First-principles data

Crystal	Case	Functional	Remark	Base-10 logarithm of the per-site net rate in s⁻¹ at 150 °C, assuming no competing reactions	Base-10 logarithm of the per-site net rate in s⁻¹ at 250 °C, assuming no competing reactions	Base-10 logarithm of the per-site net rate in s⁻¹ at 350 °C, assuming no competing reactions	Base-10 logarithm of the per-site net rate in s⁻¹ at 450 °C, assuming no competing reactions
amorphous HfO2 with 6.7 OH per nm²	reaction C2H5O* + H* → EtOH at a full inhibitor layer of ethanol (bound by EtOH + OH* → C2H5O* + H2O; 5.9 per nm²), 1.19 nm² cell	transition-state theory on optB88-vdW//r2SCAN+rVV10	r2SCAN+rVV10 missed its lab check on layers' densities and losses; one patch of a glass that a learned potential made; the loss may only thin the layer	6.9	8.9	10.0	10.6